PET-OMAD-S (machine-learned potential) predicts that Ru₃PtZn (C2/c) has a shear modulus (Hill average) of 129.9 GPa, a Young's modulus (Hill average) of 335.5 GPa, a highest zone-centre vibration of the computed cell of 237.4 cm⁻¹, a Poisson's ratio (Hill average) of 0.291, a longitudinal speed of sound in a polycrystal of 5.657 km/s and a transverse speed of sound in a polycrystal of 3.072 km/s.